First-principles data

We ran r²SCAN+rVV10 on a single Ge adatom on Mo(110) (remark: not checked against measurements) and found that its E_ads (vs. isolated atom, negative = bound) is -5.291 eV.
When a single Mo adatom on a coherently strained Nb bilayer on a substrate of W(110) is calculated with RPBE (remark: the same calculation in r2SCAN+rVV10 missed its lab check on metal adatoms; the added element's arrangement is assumed), the E_ads (vs. isolated atom, negative = bound) is -3.719 eV.
When the Co monomer on a monolayer of Ru strained pseudomorphically to Ta(110) is calculated with r²SCAN+rVV10 (remark: this method missed its lab check on metal adatoms; it's partly embedded in the top layer; functionals disagree on its spin; the slab's magnetism may be an artefact; the clean slab's structure differs between functionals; the added element's arrangement is assumed), the E_ads (vs. isolated atom, negative = bound) is -4.394 eV.
We ran RPBE on a single Ru adatom on the Cu(100) surface whose outermost layer is one-quarter Ni (remark: the same calculation in r2SCAN+rVV10 missed its lab check on metal adatoms; the added element's arrangement is assumed) and found that its E_ads (vs. isolated atom, negative = bound) is -3.569 eV.
We ran r²SCAN+rVV10 on a single Ru adatom on the Co(0001) surface whose outermost layer is one-quarter Pb (remark: this method missed its lab check on metal adatoms; the adatom is metastable, as it's lower once it enters or rearranges the surface; the added element's arrangement is assumed) and found that its E_ads (vs. isolated atom, negative = bound) is -5.012 eV.
When a single Ru adatom on a coherently strained Rh bilayer on a substrate of Ir(111) is calculated with DFT-PBEsol (remark: the same calculation in r2SCAN+rVV10 missed its lab check on metal adatoms; functionals disagree on its spin; the added element's arrangement is assumed), the E_ads (vs. isolated atom, negative = bound) is -5.703 eV.
When a single P adatom on monolayer MoS2 is calculated with rev-vdW-DF2 (remark: not checked against measurements), the E_ads (vs. isolated atom, negative = bound) is -0.927 eV.
We ran DFT-PBEsol on a single Mo adatom on Ru(0001) with Co in a quarter of its top layer (remark: the same calculation in r2SCAN+rVV10 missed its lab check on metal adatoms; the added element's arrangement is assumed) and found that its E_ads (vs. isolated atom, negative = bound) is -6.102 eV.
We ran r²SCAN+rVV10 on one iridium atom adsorbed on the bare (0001) face of β-phase Si3N4 (remark: this method missed its lab check on metal adatoms; the surface is metastable, as it has a lower form) and found that its E_ads (vs. isolated atom, negative = bound) is -6.008 eV.
We ran RPBE on a single Ta adatom on bare TiN(111), ending in Ti (remark: the same calculation in r2SCAN+rVV10 missed its lab check on metal adatoms; the program warned about an electronic state; the slab's magnetism may be an artefact) and found that its E_ads (vs. isolated atom, negative = bound) is -5.530 eV.
We ran DFT-PBEsol on an individual B atom on the (111) surface of Ag (remark: not checked against measurements) and found that its E_ads (vs. isolated atom, negative = bound) is -3.712 eV.
When a single Rh adatom on Rh(111) with Si in a quarter of its top layer is calculated with RPBE (remark: the same calculation in r2SCAN+rVV10 missed its lab check on metal adatoms; the added element's arrangement is assumed), the E_ads (vs. isolated atom, negative = bound) is -4.386 eV.